{"formula": "TeO2", "sg": "P2_1/c", "case": "(0 1 0) face", "xc": "r2SCAN", "γ_surf [J/m2]": 0.36}
{"formula": "Ni3Ga2GeSi3", "sg": "Cm", "case": "(0 1 1) face, no spin", "xc": "r2SCAN", "γ_surf [J/m2]": 1.25}
{"formula": "Mn2FeN3", "sg": "P63/mmc", "case": "(0001) surface", "xc": "r2SCAN", "γ_surf [J/m2]": 1.45}
{"formula": "Dy15AsO24", "sg": "P1", "case": "(1 1 -3) face", "xc": "r2SCAN", "γ_surf [J/m2]": 1.04}
{"formula": "Ti-Tc-Al compound Ti2TcAl", "sg": "P4/mmm", "case": "(1 1 0) face", "xc": "r2SCAN", "γ_surf [J/m2]": 2.30}
{"formula": "Bi12RhTa2ReO28", "sg": "P1", "case": "(1 0 0) face", "xc": "r2SCAN", "remark": "may be polar", "γ_surf [J/m2]": 0.55}
{"formula": "LiRhSiO4", "sg": "Pnma", "case": "(010) surface", "xc": "r2SCAN", "remark": "may be polar", "γ_surf [J/m2]": 1.45}
{"formula": "CoSi3P3", "sg": "Cm", "case": "(0 0 1) face, no spin", "xc": "r2SCAN", "remark": "may be polar", "γ_surf [J/m2]": 1.41}
{"formula": "titanium niobium rhenium boride TiNb3Re2B4", "sg": "Amm2", "case": "(0 0 1) face", "xc": "r2SCAN", "γ_surf [J/m2]": 3.55}
{"formula": "lead aluminum oxide PbAl2O4", "sg": "Ama2", "case": "(0 1 1) face", "xc": "r2SCAN", "γ_surf [J/m2]": 1.22}
{"formula": "Ge53Te", "sg": "F-43m", "case": "(1 1 0) face", "xc": "r2SCAN", "γ_surf [J/m2]": 1.01}
{"formula": "Al5Mo7N14", "sg": "C2221", "case": "(112) surface", "xc": "r2SCAN", "γ_surf [J/m2]": 2.55}